DFT results

* Ta2C (P-3m1), dissolved Mo, rich limits set by the pure elements or spontaneous vacancies, ignoring other compounds: DFT (r2SCAN) (remark: this method missed its lab check) activation energy for Ta-vacancy-mediated diffusion at equilibrium under Ta-rich conditions, referenced to the most stable site 8.53 eV, equilibrium activation energy for diffusion by the Ta vacancy mechanism, relative to its most stable site (C-rich limit) 7.43 eV
* Ta4N3 (I4/mmm), Ru in solid solution, an ordered alloy, rich limits set by the pure elements or spontaneous vacancies, ignoring other compounds: RPBE on r2SCAN geometries (remark: the same calculation in r2SCAN missed its lab check) activation energy for Ta-vacancy-mediated diffusion at equilibrium under Ta-rich conditions, referenced to the most stable site 3.42 eV, equilibrium activation energy for diffusion by the Ta vacancy mechanism, relative to its most stable site (N-rich limit) 3.33 eV
* ditantalum nitride (P-31m), W in solid solution, rich limits set by the pure elements or spontaneous vacancies, ignoring other compounds: RPBE on r2SCAN geometries (remark: the same calculation in r2SCAN missed its lab check) activation energy for Ta-vacancy-mediated diffusion at equilibrium under Ta-rich conditions, referenced to the most stable site 5.53 eV, equilibrium activation energy for diffusion by the Ta vacancy mechanism, relative to its most stable site (N-rich limit) 4.36 eV
* tantalum carbide (Fm-3m), Si in solid solution, rich limits set by the pure elements or spontaneous vacancies, ignoring other compounds: PBEsol on r2SCAN geometries (remark: the same calculation in r2SCAN missed its lab check; this route is in doubt) activation energy for Ta-vacancy-mediated diffusion at equilibrium under Ta-rich conditions, referenced to the most stable site 7.86 eV, equilibrium activation energy for diffusion by the Ta vacancy mechanism, relative to its most stable site (C-rich limit) 7.43 eV